First-principles data

## Cd5S2Se3 (space group Imm2)
r2SCAN results
lowest optical phonon at the zone centre (negative if imaginary): 34.23 cm⁻¹
mean lattice thermal conductivity at 300 K: 7.717 W/(m K)
mean lattice thermal conductivity at 300 K with a single isotope of each element: 7.925 W/(m K)

## InAl4As4Sb (space group R3m), on the lattice of InAl4P4Sb
r2SCAN results
lowest optical phonon at the zone centre (negative if imaginary): 31.54 cm⁻¹

## CaSnSe2 (space group P4/mmm)
SevenNet-l3i5 (machine-learned potential) results
lowest optical phonon at the zone centre (negative if imaginary): -32.60 cm⁻¹

## Cu3Au-type HfIr3
HSEsol results
lowest optical phonon at the zone centre (negative if imaginary): 145.1 cm⁻¹

## NaIn2GaBr4 (space group P2/m)
PBEsol results
lowest optical phonon at the zone centre (negative if imaginary): 18.50 cm⁻¹

## RhAsSe (space group P213), at 5 GPa
r2SCAN results
lowest optical phonon at the zone centre (negative if imaginary): 131.8 cm⁻¹
mean electronic relative permittivity: 18.13
long-wavelength refractive index (mean over directions): 4.258
birefringence (extraordinary less ordinary index): 0.000

## Ge3S5Se (space group Cm), +3% biaxial strain in the (001) plane, other dimensions held
r2SCAN+rVV10 results
lowest optical phonon at the zone centre (negative if imaginary): 76.14 cm⁻¹

## MgRuGa (space group Pmmm)
MACE-MPA-0 (machine-learned potential) results
lowest optical phonon at the zone centre (negative if imaginary): 139.9 cm⁻¹

## Ta3Rh5 (space group Cmmm), +1.6% biaxial strain in the (001) plane
MACE-MPA-0 (machine-learned potential) results
lowest optical phonon at the zone centre (negative if imaginary): 83.49 cm⁻¹

## Cs2GeCl5Br (space group I4mm)
HISS results
lowest optical phonon at the zone centre (negative if imaginary): 42.91 cm⁻¹

## Bi3S3O2 (space group I4/mmm), +2.4% biaxial strain in the (001) plane
rVV10 results
lowest optical phonon at the zone centre (negative if imaginary): -50.80 cm⁻¹

## MgCN2 (space group R-3m), +2.25% shear strain between [11-20] and [1-100]
r2SCAN results
lowest optical phonon at the zone centre (negative if imaginary): 255.5 cm⁻¹
mean electronic relative permittivity: 3.209
long-wavelength refractive index (mean over directions): 1.791

## SnSe2O6 (space group P21/c), +2.4% biaxial strain in the (100) plane
SevenNet-l3i5 (machine-learned potential) results
lowest optical phonon at the zone centre (negative if imaginary): 25.55 cm⁻¹

## HgGa4As4Se (space group R3m)
r2SCAN results
lowest optical phonon at the zone centre (negative if imaginary): 23.07 cm⁻¹
lattice thermal conductivity across the c axis at 300 K: 6.014 W/(m K)

## ScBiO2I2 (space group P4mm)
SevenNet-l3i5+D3(BJ) (machine-learned potential) results
lowest optical phonon at the zone centre (negative if imaginary): 24.45 cm⁻¹

## Ge2STe (space group R3m), at 6 GPa
r2SCAN+rVV10 results
lowest optical phonon at the zone centre (negative if imaginary): 51.92 cm⁻¹

## SrCuGe (space group P63/mmc), +0.8% biaxial strain in the (11-20) plane
HSE06 results
lowest optical phonon at the zone centre (negative if imaginary): 65.15 cm⁻¹

## Si5Ge3Sn2 (space group R3m)
GFN1-xTB (tight binding) results
lowest optical phonon at the zone centre (negative if imaginary): 25.12 cm⁻¹

## CdI2-type SiS2 (space group P-3m1), +1% uniaxial strain along [11-20]
HSE06+D3 results
lowest optical phonon at the zone centre (negative if imaginary): 240.0 cm⁻¹

## MgCu2Ga (space group P4/mmm)
AM05 results
lowest optical phonon at the zone centre (negative if imaginary): 90.43 cm⁻¹

## rhombohedral graphite (C), at 3 GPa
r2SCAN+rVV10 results
lowest optical phonon at the zone centre (negative if imaginary): 873.0 cm⁻¹

## Mg2Cd2Se2TeS (space group P1)
PET-OMat-S+D3(BJ) (machine-learned potential) results
lowest optical phonon at the zone centre (negative if imaginary): 44.76 cm⁻¹

## Sc2C3N6 (space group C2/m)
PET-MAD-S 1.6 (machine-learned potential) results
lowest optical phonon at the zone centre (negative if imaginary): 150.4 cm⁻¹
mean lattice thermal conductivity at 300 K: 6.115 W/(m K)
mean lattice thermal conductivity at 300 K with a single isotope of each element: 6.118 W/(m K)

## Pb3Ge4 (space group R-3m)
PET-OMAD-S (machine-learned potential) results
remark: metallic, and in good metals electrons carry most of the heat; the lattice part leaves out scattering by electrons, so may be too high
lowest optical phonon at the zone centre (negative if imaginary): 15.27 cm⁻¹
mean lattice thermal conductivity at 300 K: 4.094 W/(m K)
lattice thermal conductivity across the c axis at 300 K: 4.494 W/(m K)
lattice thermal conductivity along the c axis at 300 K: 3.292 W/(m K)
mean lattice thermal conductivity at 300 K with a single isotope of each element: 4.150 W/(m K)

## Hg4LaCd (space group P4/mmm)
HSE06 results
lowest optical phonon at the zone centre (negative if imaginary): 30.77 cm⁻¹

## MgCdZn3S5 (space group R3m), +2% uniaxial strain along [1-100]
PBEsol results
lowest optical phonon at the zone centre (negative if imaginary): 35.10 cm⁻¹
mean electronic relative permittivity: 5.724
long-wavelength refractive index (mean over directions): 2.393

## WSTe (space group F-43m)
PBEsol results
lowest optical phonon at the zone centre (negative if imaginary): 53.15 cm⁻¹

## LuMoO4Br (space group P-1)
PBEsol results
lowest optical phonon at the zone centre (negative if imaginary): 46.26 cm⁻¹

## AuBr3 (space group R-3m)
PET-OMAD-S (machine-learned potential) results
lowest optical phonon at the zone centre (negative if imaginary): -44.52 cm⁻¹

## Cu2GaAlO4 (space group Pmma)
PBEsol results
lowest optical phonon at the zone centre (negative if imaginary): 61.18 cm⁻¹
mean electronic relative permittivity: 5.874
long-wavelength refractive index (mean over directions): 2.424

## zinc-blende CdS (space group F-43m), +6.75% shear strain between [001] and [110]
r2SCAN results
lowest optical phonon at the zone centre (negative if imaginary): 225.7 cm⁻¹
mean electronic relative permittivity: 5.542
long-wavelength refractive index (mean over directions): 2.354
experimental value: unstrained CdS (hawleyite, F-43m): refractive index 2.5 (at 589 nm); unstrained CdS (zincblende, F-43m): electronic permittivity 5.27

## tetragonal SrTiO3, +3.6% shear strain between [110] and [001]
LDA results
lowest optical phonon at the zone centre (negative if imaginary): 65.33 cm⁻¹